First-principles data

- NbVC [No. 12], (010) facet, film 7.5 angstroms in thickness: HISS computed bandgap energy 0.00 eV
- Mg3MnO4 [No. 139], (100) facet, film 4.3 angstroms in thickness: hybrid DFT (HSE06) (remark: not the ground state) computed bandgap energy 2.11 eV